{"compound": "Sc2As", "space_group": "Pnma", "method": "r2SCAN meta-GGA", "DOS at the Fermi level [per eV per atom]": 0.52}